Simulation summary

beta-Si3N4 [P63/m], Y on Si's site, charge 0, spin 1/2, about Cs symmetry, nucleus: N with 3 Si at 1.71 to 1.74 Å, 2.71 Å from the atom with the most spin, mean of 2 alike | DD-PBE0 on HSE06 geometries | isotropic ¹⁴N hyperfine coupling a 0.88 MHz | axial ¹⁴N hyperfine coupling b (A∥ = a + 2b) 1.77 MHz | quadrupole coupling eQVzz/h of ¹⁴N -2.24 MHz | net spin on the atom (in its Voronoi cell) 0.026 electrons
c-boron nitride, boron self-interstitial, charge 0, spin 1/2, about C2v symmetry, nucleus: N with 4 B at 1.52 to 1.58 Å, 2.23 Å from the atom with the most spin, mean of 4 alike | PBEsol on HSE06 geometries | isotropic ¹⁴N hyperfine coupling a 8.84 MHz | axial ¹⁴N hyperfine coupling b (A∥ = a + 2b) 1.13 MHz | quadrupole coupling eQVzz/h of ¹⁴N -0.77 MHz | net spin on the atom (in its Voronoi cell) 0.019 electrons
sinoite (disilicon dinitride oxide), complex of antisite oxygen on the nitrogen sublattice and an interstitial hydrogen atom, charge -1, spin 1/2, about C1 symmetry, nucleus: N with 3 Si at 1.69 to 1.82 Å, 1.82 Å from the atom with the most spin | DD-PBE0 on HSE06 geometries (remark: this charge is never the stable one) | isotropic ¹⁴N hyperfine coupling a 53.5 MHz | axial ¹⁴N hyperfine coupling b (A∥ = a + 2b) 4.37 MHz | quadrupole coupling eQVzz/h of ¹⁴N -2.14 MHz | net spin on the atom (in its Voronoi cell) 0.109 electrons
hexagonal gallium nitride, complex of a gallium vacancy and an interstitial hydrogen atom, charge 0, spin 1, about Cs symmetry, nucleus: N with 3 Ga at 1.93 to 1.94 Å, with the most spin, mean of 2 alike | PBEsol on HSE06 geometries | isotropic ¹⁴N hyperfine coupling a 11.0 MHz | axial ¹⁴N hyperfine coupling b (A∥ = a + 2b) 14.1 MHz | quadrupole coupling eQVzz/h of ¹⁴N 2.44 MHz | net spin on the atom (in its Voronoi cell) 0.627 electrons
wurtzite aluminum nitride [#186], nitrogen vacancy, charge -2, spin 1/2, about Cs symmetry, nucleus: N with 4 Al at 1.87 to 2.02 Å, 2.02 Å from the atom with the most spin, mean of 2 alike | DD-PBE0 on HSE06 geometries | isotropic ¹⁴N hyperfine coupling a 13.5 MHz | axial ¹⁴N hyperfine coupling b (A∥ = a + 2b) 1.14 MHz | net spin on the atom (in its Voronoi cell) 0.027 electrons
monoclinic gallium oxide, complex of carbon at the oxygen position and nitrogen at the oxygen position, charge 0, spin 1/2, on the O site with 3 Ga at a mean 1.87 Å and the O site with 3 Ga at a mean 1.87 Å, about Cs symmetry, nucleus: N with 1 C at 1.43 Å and 3 Ga at 1.97 to 2.06 Å, part of the defect, 1.43 Å from the atom with the most spin | DFT-HSE06 (remark: this charge is never the stable one) | isotropic ¹⁴N hyperfine coupling a 3.18 MHz | axial ¹⁴N hyperfine coupling b (A∥ = a + 2b) 7.87 MHz | net spin on the atom (in its Voronoi cell) 0.145 electrons | net s spin on the atom (in its PAW sphere) 0.003 electrons | net p spin on the atom (in its PAW sphere) 0.091 electrons